First-principles data

Calculations on Ba3O9Y4 (No. 146) with DFT-PBEsol yield a formation energy of -3.26 eV per atom.

Calculations on AlB6Nb2 (No. 191) with r2SCAN+rVV10 yield a formation energy of -0.47 eV per atom.